With r²SCAN ΔSCF on r²SCAN+rVV10 geometries, we obtain for a surface Ru atom (bonded to 6 Al and 4 Ru, and to C of the adsorbate; 0.1 Å above the adsorbate-free surface's top heavy atom) beside reacted COS (split into CO (on Ru) and S (on Al and Ru)) on bare RuAl(110) surface (at a coverage of 1.00/nm²) (remark: its lab check passed, but had no case like this; other products may be lower) a core-level Ru 3d5/2 binding-energy shift (relative to the substrate's own line) of 0.61 eV, an initial-state part of the Ru 3d5/2 shift (relative to the substrate's own line) of 0.46 eV and a final-state (screening) part of the Ru 3d5/2 shift (relative to the substrate's own line) of 0.15 eV.